DFT results

## Ge in place of one Si atom 2.5 Å below the Si-terminated tetragonal WSi2(112) surface
r2SCAN+rVV10 on rescaled rev-vdW-DF2 geometries results
remark: the same calculation in rev-vdW-DF2 missed its lab check on pure metals
substitution energy E_sub (Ge on the Si site, elemental solid reference states): 0.80 eV
E_segr from a like site at 4.4 Å depth to this site (negative if exothermic): 0.14 eV

## substitutional Zn on one Si site 3.2 Å below the Si-terminated Mo₃Si(110) surface
r2SCAN+rVV10 on rescaled rev-vdW-DF2 geometries results
remark: the same calculation in rev-vdW-DF2 missed its lab check on pure metals
substitution energy E_sub (Zn on the Si site, elemental solid reference states): 1.12 eV

## substitutional As (Si site, 1.4 Å deep) in Si-terminated RhSi(011) (MnP prototype), axes b < a < c
RPBE on rescaled rev-vdW-DF2 geometries results
remark: the same calculation in rev-vdW-DF2 missed its lab check on pure metals
substitutional incorporation energy (As source: gaseous AsH₃ minus 3/2 H₂, Si sink: crystalline Si): 0.24 eV
E_segr from a like site at 4.2 Å depth to this site (negative if exothermic): -0.16 eV

## substitutional Ge at a lattice site 4.0 Å below the stepped Mo(321) surface
RPBE on rescaled rev-vdW-DF2 geometries results
remark: the same calculation in rev-vdW-DF2 missed its lab check on pure metals
substitution energy E_sub (Ge on the Mo site, elemental solid reference states): 0.18 eV

## substitutional Ag on one Si site 0.4 Å below the Si-terminated NbSi₂(101̄2) surface
BEEF-vdW on rescaled rev-vdW-DF2 geometries results
remark: the same calculation in rev-vdW-DF2 missed its lab check on pure metals
substitution energy E_sub (Ag on the Si site, elemental solid reference states): 1.00 eV
E_segr from a like site at 4.1 Å depth to this site (negative if exothermic): -1.64 eV

## Al/Ir-terminated IrAl(110) with one outermost Al atom replaced by Pt
r2SCAN+rVV10 on rescaled rev-vdW-DF2 geometries results
remark: the same calculation in rev-vdW-DF2 missed its lab check on pure metals
substitution energy E_sub (Pt on the Al site, elemental solid reference states): 2.44 eV
E_segr from a like site at 4.4 Å depth to this site (negative if exothermic): -1.42 eV

## one zinc atom incorporated on the iridium sublattice of IrSi at 0.8 Å below the silicon-terminated (011) face, axes b < a < c
rev-vdW-DF2 results
remark: this method missed its lab check on pure metals
substitution energy E_sub (Zn on the Ir site, elemental solid reference states): 0.48 eV

## substitutional Ge on one Si site 5.3 Å below the Si-terminated ZrSi₂(021) surface, axes c < a < b
r2SCAN+rVV10 on rescaled rev-vdW-DF2 geometries results
remark: the same calculation in rev-vdW-DF2 missed its lab check on pure metals
substitution energy E_sub (Ge on the Si site, elemental solid reference states): 0.03 eV

## one gallium atom incorporated on the aluminum sublattice in the outermost plane of the aluminum-terminated (110) face of Al₃Ti
RPBE on rescaled rev-vdW-DF2 geometries results
remark: the same calculation in rev-vdW-DF2 missed its lab check on pure metals
substitutional incorporation energy (Ga source: gaseous GaH₃ minus 3/2 H₂, Al sink: crystalline Al): -1.41 eV
E_segr from a like site at 5.4 Å depth to this site (negative if exothermic): -0.31 eV

## Hf in place of one W atom 2.2 Å below the W(110) surface
BEEF-vdW on rescaled rev-vdW-DF2 geometries results
remark: the same calculation in rev-vdW-DF2 missed its lab check on pure metals
substitution energy E_sub (Hf on the W site, elemental solid reference states): -0.21 eV
E_segr from a like site at 4.4 Å depth to this site (negative if exothermic): 0.05 eV

## Si-terminated hexagonal MoSi₂(101̄1) with one Mo atom 1.7 Å below the surface replaced by Al, Al relaxes off the site
RPBE on rescaled rev-vdW-DF2 geometries results
remark: the same calculation in rev-vdW-DF2 missed its lab check on pure metals
substitution energy E_sub (Al on the Mo site, elemental solid reference states): 1.72 eV
E_segr from a like site at 4.6 Å depth to this site (negative if exothermic): -1.15 eV

## substitutional Mo at the Co site 4.1 Å below the Al/Co-terminated CoAl(110) surface
BEEF-vdW on rescaled rev-vdW-DF2 geometries results
remark: the same calculation in rev-vdW-DF2 missed its lab check on pure metals
incorporation energy of Mo in place of Co with respect to crystalline Mo and ferromagnetic crystalline Co: 2.28 eV

## Al/Ni-terminated NiAl(110) with one outermost Al atom replaced by Ta
r2SCAN+rVV10 on rescaled rev-vdW-DF2 geometries results
remark: the same calculation in rev-vdW-DF2 missed its lab check on pure metals
substitution energy E_sub (Ta on the Al site, elemental solid reference states): 1.48 eV
E_segr from a like site at 4.2 Å depth to this site (negative if exothermic): 0.01 eV

## Br in place of one Ta atom in the top plane of the Ta(110) surface, Br relaxes off the site
r2SCAN+rVV10 on rescaled rev-vdW-DF2 geometries results
remark: the same calculation in rev-vdW-DF2 missed its lab check on pure metals
substitution energy ΔE_sub (Br source: HBr gas minus 0.5 H₂, Ta sink: solid Ta): -1.57 eV
E_segr from a like site at 4.6 Å depth to this site (negative if exothermic): -3.99 eV

## Pt substituting for one Al atom at a depth of 4.2 Å in Al/Ru-terminated RuAl(110)
RPBE on rescaled rev-vdW-DF2 geometries results
remark: the same calculation in rev-vdW-DF2 missed its lab check on pure metals
substitution energy E_sub (Pt on the Al site, elemental solid reference states): 1.67 eV

## substitutional Ge on one Sc site 2.6 Å below the Sc-terminated ScSi(010) surface, axes c < a < b
rev-vdW-DF2 results
remark: this method missed its lab check on pure metals; run without spin, though it may be magnetic
substitution energy E_sub (Ge on the Sc site, elemental solid reference states): 2.93 eV

## Mg in place of one Si atom 0.4 Å below the Si-terminated TaSi2(10-12) surface
r2SCAN+rVV10 on rescaled rev-vdW-DF2 geometries results
remark: the same calculation in rev-vdW-DF2 missed its lab check on pure metals
substitution energy E_sub (Mg on the Si site, elemental solid reference states): 0.50 eV
E_segr from a like site at 4.2 Å depth to this site (negative if exothermic): -1.10 eV

## Ag substituted at the Ru position in non-crystalline Ru₇₀Ta₃₀, mean over sites
RPBE on r2SCAN geometries results
remark: not checked against measurements; a learned potential made the glass
E_f of the substitutional defect relative to bulk Ag and bulk Ru: 1.51 eV

## Si in place of one Ni atom in the top plane of the ferromagnetic Ni(111) surface
r2SCAN+rVV10 on rescaled rev-vdW-DF2 geometries results
remark: the same calculation in rev-vdW-DF2 missed its lab check on pure metals
incorporation energy of Si in place of Ni with respect to crystalline Si and ferromagnetic crystalline Ni: -1.79 eV
E_segr from a like site at 4.0 Å depth to this site (negative if exothermic): -0.26 eV

## Rh(110) slab with a single S-for-Rh substitution at 1.2 Å depth, S relaxes off the site
rev-vdW-DF2 results
remark: this method missed its lab check on pure metals
substitution energy of S for Rh (S referenced to gas-phase H₂S minus H₂, Rh to solid Rh): -1.44 eV
E_segr from a like site at 5.2 Å depth to this site (negative if exothermic): -2.25 eV

## substitutional Ti at the Si site 1.9 Å below the Co/Si-terminated CoSi₂(110) surface
BEEF-vdW on rescaled rev-vdW-DF2 geometries results
remark: the same calculation in rev-vdW-DF2 missed its lab check on pure metals
substitution energy E_sub (Ti on the Si site, elemental solid reference states): -0.33 eV
E_segr from a like site at 3.8 Å depth to this site (negative if exothermic): -0.08 eV

## one Sb atom in Al(111) (substitutional site, top surface layer)
BEEF-vdW on rescaled rev-vdW-DF2 geometries results
remark: the same calculation in rev-vdW-DF2 missed its lab check on pure metals
substitutional incorporation energy (Sb source: gaseous SbH₃ minus 3/2 H₂, Al sink: crystalline Al): -1.28 eV
E_segr from a like site at 4.7 Å depth to this site (negative if exothermic): -1.14 eV

## one Ti atom in Cu(100) (substitutional site, top surface layer)
BEEF-vdW on rescaled rev-vdW-DF2 geometries results
remark: the same calculation in rev-vdW-DF2 missed its lab check on pure metals; magnetic, but relaxed without spin
substitution energy E_sub (Ti on the Cu site, elemental solid reference states): 0.77 eV
E_segr from a like site at 5.4 Å depth to this site (negative if exothermic): 0.61 eV

## one Sb atom in Ru(0001) (substitutional site, top surface layer)
r2SCAN+rVV10 on rescaled rev-vdW-DF2 geometries results
remark: the same calculation in rev-vdW-DF2 missed its lab check on pure metals
substitutional incorporation energy (Sb source: gaseous SbH₃ minus 3/2 H₂, Ru sink: crystalline Ru): -3.36 eV
E_segr from a like site at 4.2 Å depth to this site (negative if exothermic): -2.90 eV